DFT results

compound & symmetry & experiment & functional & result \\
\hline
Zr2RuSi2 & C2/m & - & PBEsol, quasi-harmonic to first order & mean linear thermal expansion at 300 K by PBEsol 6.8 10⁻⁶/K; mean linear thermal expansion from 300 to 1000 K by PBEsol 7.4 10⁻⁶/K; mean Grüneisen parameter at 300 K by PBEsol 1.53; thermal pressure coefficient at 300 K by PBEsol 3.43 MPa/K \\
N2 Nb1 Sc1 & P6_3/mmc & - & PBEsol, quasi-harmonic to first order & mean linear thermal expansion at 300 K by PBEsol 5.4 10⁻⁶/K; mean linear thermal expansion from 300 to 1000 K by PBEsol 6.8 10⁻⁶/K; mean Grüneisen parameter at 300 K by PBEsol 1.61 \\
SmHfN2 & R-3m & - & PBEsol, quasi-harmonic to first order & mean linear thermal expansion at 300 K by PBEsol 7.0 10⁻⁶/K; mean linear thermal expansion from 300 to 1000 K by PBEsol 8.1 10⁻⁶/K; mean Grüneisen parameter at 300 K by PBEsol 1.75; thermal pressure coefficient at 300 K by PBEsol 4.51 MPa/K \\
Sc1 Zr1 & Pmmn & - & PBEsol, quasi-harmonic to first order & mean linear thermal expansion at 300 K by PBEsol 6.7 10⁻⁶/K; mean linear thermal expansion from 300 to 1000 K by PBEsol 7.1 10⁻⁶/K; mean Grüneisen parameter at 300 K by PBEsol 0.86 \\
Cu1 F3 & R-3c & - & PBEsol, quasi-harmonic to first order & mean linear thermal expansion at 300 K by PBEsol 23.2 10⁻⁶/K; mean Grüneisen parameter at 300 K by PBEsol 0.78; thermal pressure coefficient at 300 K by PBEsol 2.31 MPa/K \\
As1 Mg3 Rh4 & Im-3m & - & PBEsol, quasi-harmonic to first order & mean linear thermal expansion at 300 K by PBEsol 13.2 10⁻⁶/K; mean linear thermal expansion from 300 to 1000 K by PBEsol 14.0 10⁻⁶/K; mean Grüneisen parameter at 300 K by PBEsol 2.26; thermal pressure coefficient at 300 K by PBEsol 6.09 MPa/K \\
In1 Lu1 Rh2 & Fm-3m & - & PBEsol, quasi-harmonic to first order & mean linear thermal expansion at 300 K by PBEsol 10.1 10⁻⁶/K; mean linear thermal expansion from 300 to 1000 K by PBEsol 10.5 10⁻⁶/K; mean Grüneisen parameter at 300 K by PBEsol 1.98; thermal pressure coefficient at 300 K by PBEsol 4.68 MPa/K \\
Cu1 La1 Si1 & P6_3/mmc & - & PBEsol, quasi-harmonic to first order & mean linear thermal expansion at 300 K by PBEsol 9.9 10⁻⁶/K; mean linear thermal expansion from 300 to 1000 K by PBEsol 10.6 10⁻⁶/K; mean Grüneisen parameter at 300 K by PBEsol 1.34; thermal pressure coefficient at 300 K by PBEsol 2.56 MPa/K \\
Ba1 Si2 & P4_332 & Ba1 Si2 (Pnma): linear thermal expansion coefficient 8.4 10⁻⁶/K (300 to 1373 K) & PBEsol, quasi-harmonic to first order & mean linear thermal expansion at 300 K by PBEsol 11.7 10⁻⁶/K; mean linear thermal expansion from 300 to 1000 K by PBEsol 12.5 10⁻⁶/K; mean Grüneisen parameter at 300 K by PBEsol 1.29; thermal pressure coefficient at 300 K by PBEsol 1.99 MPa/K \\
Cd4 Ga1 Pd3 & I4/mcm & - & PBEsol, quasi-harmonic to first order & mean linear thermal expansion at 300 K by PBEsol 16.2 10⁻⁶/K; mean linear thermal expansion from 300 to 1000 K by PBEsol 16.5 10⁻⁶/K; mean Grüneisen parameter at 300 K by PBEsol 2.23; thermal pressure coefficient at 300 K by PBEsol 5.19 MPa/K \\
Ag5 Yb1 & P6_3mc & - & PBEsol, quasi-harmonic to first order & mean linear thermal expansion at 300 K by PBEsol 18.7 10⁻⁶/K; mean Grüneisen parameter at 300 K by PBEsol 2.31; thermal pressure coefficient at 300 K by PBEsol 5.01 MPa/K \\
Tl2PbSb & P4/nmm & - & PBEsol, quasi-harmonic to first order & mean linear thermal expansion at 300 K by PBEsol 32.4 10⁻⁶/K; mean Grüneisen parameter at 300 K by PBEsol 2.63; thermal pressure coefficient at 300 K by PBEsol 3.77 MPa/K \\
Al2 Fe1 Zr6 & P-62m & - & PBEsol, quasi-harmonic to first order & mean linear thermal expansion at 300 K by PBEsol 8.3 10⁻⁶/K; mean linear thermal expansion from 300 to 1000 K by PBEsol 9.0 10⁻⁶/K; mean Grüneisen parameter at 300 K by PBEsol 1.34 \\
CaSn3 & Pm-3m & - & PBEsol, quasi-harmonic to first order & mean linear thermal expansion at 300 K by PBEsol 21.9 10⁻⁶/K; mean Grüneisen parameter at 300 K by PBEsol 2.07; thermal pressure coefficient at 300 K by PBEsol 3.27 MPa/K \\
Ca1 Pd1 Tl1 & P-62m & - & PBEsol, quasi-harmonic to first order & mean linear thermal expansion at 300 K by PBEsol 17.5 10⁻⁶/K; mean linear thermal expansion from 300 to 1000 K by PBEsol 18.0 10⁻⁶/K; mean Grüneisen parameter at 300 K by PBEsol 1.75 \\
half-Heusler ZrRuSb & - & - & PBEsol, quasi-harmonic to first order & mean linear thermal expansion at 300 K by PBEsol 7.9 10⁻⁶/K; mean linear thermal expansion from 300 to 1000 K by PBEsol 8.3 10⁻⁶/K; mean Grüneisen parameter at 300 K by PBEsol 1.77 \\
Cu1 Ge1 Lu1 & P6_3mc & - & PBEsol, quasi-harmonic to first order & mean linear thermal expansion at 300 K by PBEsol 13.4 10⁻⁶/K; mean linear thermal expansion from 300 to 1000 K by PBEsol 13.8 10⁻⁶/K; mean Grüneisen parameter at 300 K by PBEsol 1.80; thermal pressure coefficient at 300 K by PBEsol 4.15 MPa/K \\
Ge2 Pd2 Y1 & I4/mmm & - & PBEsol, quasi-harmonic to first order & mean linear thermal expansion at 300 K by PBEsol 12.5 10⁻⁶/K; mean linear thermal expansion from 300 to 1000 K by PBEsol 12.9 10⁻⁶/K; mean Grüneisen parameter at 300 K by PBEsol 2.02; thermal pressure coefficient at 300 K by PBEsol 4.54 MPa/K \\
Be1 Ge1 Os1 & I4mm & - & PBEsol, quasi-harmonic to first order & mean linear thermal expansion at 300 K by PBEsol 7.6 10⁻⁶/K; mean linear thermal expansion from 300 to 1000 K by PBEsol 8.5 10⁻⁶/K; mean Grüneisen parameter at 300 K by PBEsol 1.75; thermal pressure coefficient at 300 K by PBEsol 5.13 MPa/K \\
rock-salt YS & - & - & PBEsol, quasi-harmonic to first order & mean linear thermal expansion at 300 K by PBEsol 11.1 10⁻⁶/K; mean linear thermal expansion from 300 to 1000 K by PBEsol 11.9 10⁻⁶/K; mean Grüneisen parameter at 300 K by PBEsol 1.79 \\
Ga3 H1 Mo2 Ti3 & P6_3/mcm & - & PBEsol, quasi-harmonic to first order & mean linear thermal expansion at 300 K by PBEsol 11.7 10⁻⁶/K; mean linear thermal expansion from 300 to 1000 K by PBEsol 12.8 10⁻⁶/K; mean Grüneisen parameter at 300 K by PBEsol 2.17; thermal pressure coefficient at 300 K by PBEsol 5.81 MPa/K \\
Mo1 Nb2 Si2 & P4/mbm & - & PBEsol, quasi-harmonic to first order & mean linear thermal expansion at 300 K by PBEsol 6.9 10⁻⁶/K; mean linear thermal expansion from 300 to 1000 K by PBEsol 7.6 10⁻⁶/K; mean Grüneisen parameter at 300 K by PBEsol 1.82 \\
Os1 Sb1 Zr1 & F-43m & - & PBEsol, quasi-harmonic to first order & mean linear thermal expansion at 300 K by PBEsol 7.5 10⁻⁶/K; mean linear thermal expansion from 300 to 1000 K by PBEsol 7.8 10⁻⁶/K; mean Grüneisen parameter at 300 K by PBEsol 1.81 \\
Au4 Ba1 Sn12 & Im-3 & - & PBEsol, quasi-harmonic to first order & mean linear thermal expansion at 300 K by PBEsol 12.6 10⁻⁶/K; mean linear thermal expansion from 300 to 1000 K by PBEsol 12.9 10⁻⁶/K; mean Grüneisen parameter at 300 K by PBEsol 1.63; thermal pressure coefficient at 300 K by PBEsol 2.56 MPa/K \\
Cs1 Cu1 La2 S3 Te1 & Cmcm & - & PBEsol, quasi-harmonic to first order & mean linear thermal expansion at 300 K by PBEsol 18.1 10⁻⁶/K; mean Grüneisen parameter at 300 K by PBEsol 1.60; thermal pressure coefficient at 300 K by PBEsol 2.19 MPa/K \\
Ga1 Mo3 Sc2 Si3 & P-1 & - & PBEsol, quasi-harmonic to first order & mean linear thermal expansion at 300 K by PBEsol 7.1 10⁻⁶/K; mean linear thermal expansion from 300 to 1000 K by PBEsol 7.9 10⁻⁶/K; mean Grüneisen parameter at 300 K by PBEsol 1.53; thermal pressure coefficient at 300 K by PBEsol 3.62 MPa/K \\
ZnSn(BO3)2 & R-3 & - & PBEsol, quasi-harmonic to first order & mean linear thermal expansion at 300 K by PBEsol 7.0 10⁻⁶/K; mean linear thermal expansion from 300 to 1000 K by PBEsol 8.4 10⁻⁶/K; mean Grüneisen parameter at 300 K by PBEsol 1.14 \\
K1 O6 W2 & Fm-3m & - & PBEsol, quasi-harmonic to first order & mean linear thermal expansion at 300 K by PBEsol 4.0 10⁻⁶/K; mean linear thermal expansion from 300 to 1000 K by PBEsol 5.2 10⁻⁶/K; mean Grüneisen parameter at 300 K by PBEsol 1.10; thermal pressure coefficient at 300 K by PBEsol 2.73 MPa/K \\
Dy3Hg3Sn2 & Cmcm & - & PBEsol, quasi-harmonic to first order & mean linear thermal expansion at 300 K by PBEsol 15.3 10⁻⁶/K; mean linear thermal expansion from 300 to 1000 K by PBEsol 15.6 10⁻⁶/K; mean Grüneisen parameter at 300 K by PBEsol 2.00; thermal pressure coefficient at 300 K by PBEsol 3.44 MPa/K \\
Cd6 Tm2 Zn1 & C2/m & - & PBEsol, quasi-harmonic to first order & mean linear thermal expansion at 300 K by PBEsol 19.4 10⁻⁶/K; mean Grüneisen parameter at 300 K by PBEsol 2.13; thermal pressure coefficient at 300 K by PBEsol 4.18 MPa/K \\
Pd3 Se2 Tl2 & R-3m & - & PBEsol, quasi-harmonic to first order & mean linear thermal expansion at 300 K by PBEsol 20.2 10⁻⁶/K; mean Grüneisen parameter at 300 K by PBEsol 1.94 \\
NbBe2 & Fd-3m & - & PBEsol, quasi-harmonic to first order & mean linear thermal expansion at 300 K by PBEsol 7.3 10⁻⁶/K; mean linear thermal expansion from 300 to 1000 K by PBEsol 8.8 10⁻⁶/K; mean Grüneisen parameter at 300 K by PBEsol 1.20 \\